Ru [P63/mmc], cleavage through a sheet of Al on Ru sites in the (0001) plane, 15.79 Al per nm² or 1 per primitive cell of the plane, neutral cell, cut between atomic planes 2.13 Å apart, with Al on the relaxed surface after cleaving by r²SCAN => work function (of the face with Al) 4.4 eV
Pt [Fm-3m], (301) facet, unreconstructed, vicinal to (100) by RPBE on rescaled PBEsol geometries (remark: not checked against measurements) => work function 5.3 eV [experiment: Pt (Fm-3m): work function = 5.32 eV (effective work function)]
TaAl3 [I4/mmm], (101) facet, D022 structure, 17.5 Å slab, with a stepped cut in a cell of 5.04 × 7.40 Å at 73° by r²SCAN (remark: r2SCAN probably overstates the clean faces' magnetism) => work function 4.4 eV [experiment: TaAl3 (phase not stated): work function = 3 eV (1500 K, approximate)]